{"formula": "Li8WO6", "sg": "R-3", "xc": "DFT (PBEsol)", "volume [Å³/atom]": 8.5}